Simulation summary

r²SCAN, intrinsic part, bands filled at 300 K gives hexagonal ordered Hf₀.₂Zr₀.₈N (space group P6₃/mmc) a spin Hall conductivity σSH from the r2SCAN meta-GGA of -205 ħ/e S/cm and an unconventional spin Hall conductivity (r²SCAN, spin polarisation along the spin flow) of 162 ħ/e S/cm.